rev-vdW-DF2//r2SCAN+rVV10 run on OH-terminated amorphous SiO2 (4.1 OH nm⁻²), reaction Mo(CO)6 → Mo(CO)5* + CO at a full inhibitor layer of butanoic acid (bound by nPrCOOH + OH* → C4H7O2* + H2O; 3.4 per nm²), 1.45 nm² supercell (remark: not checked against measurements; one patch of a glass that a learned potential made; the slab has a lower form) finished: apparent activation energy relative to the separated reactants = 1.18 eV, activation energy E_a referenced to the adsorbed state = 1.64 eV, shift of the transition-state energy by the inhibitor, inhibited less uninhibited surface, each at its best site = 0.66 eV, E(adsorbed products) − E(separated reactants) = 0.76 eV, reaction energy including product desorption, relative to the separated reactants = 1.03 eV
optB88-vdW//r2SCAN+rVV10 run on non-crystalline Si3N4 with 4.3 surface NH2 and 4.3 surface NH per square nanometer, reaction Ru(chd)(CO)3 → Ru(chd)(CO)2* + CO (Ru(chd)(CO)3 = tricarbonyl(1,3-cyclohexadiene)ruthenium) at a full inhibitor layer of butanal (bound by butanal → C4H8O*; 0.9 per nm²), 1.16 nm² supercell (remark: not checked against measurements; an unconfirmed saddle; its edge-sharing tetrahedra may be unusually reactive; one patch of a glass that a learned potential made; the slab has a lower form) finished: apparent activation energy relative to the separated reactants = 0.51 eV, activation energy E_a referenced to the adsorbed state = 1.51 eV, shift of the transition-state energy by the inhibitor, inhibited less uninhibited surface, each at its best site = -0.12 eV
RPBE//r2SCAN+rVV10 run on clean ruthenium (0001) surface, reaction C5H14NSi* + H2 → SiMe3(NMe2) + H* at a full inhibitor layer of (dimethylamino)trimethylsilane (bound by SiMe3(NMe2) → SiC5H14N* + ½ H2; 1.9 per nm²), 1.57 nm² supercell (remark: r2SCAN+rVV10 missed its lab check on layers' densities and losses; a barrierless path may exist) finished: apparent activation energy relative to the separated reactants = 0.29 eV, largest barrier from a minimum on the path itself = 0.90 eV
optB88-vdW//r2SCAN+rVV10 run on clean tungsten (110) surface, reaction Ru(EtCp)2 → C14H17Ru* + H* (by C-H scission; Ru(EtCp)2 = bis(ethylcyclopentadienyl)ruthenium) at a full inhibitor layer of acetylacetone (enol) (bound by Hacac → C5H7O2* + ½ H2; 2.7 per nm²), 1.48 nm² supercell (remark: not checked against measurements; an unconfirmed saddle) finished: apparent activation energy relative to the separated reactants = 1.21 eV, activation energy E_a referenced to the adsorbed state = 2.17 eV, shift of the transition-state energy by the inhibitor, inhibited less uninhibited surface, each at its best site = 4.33 eV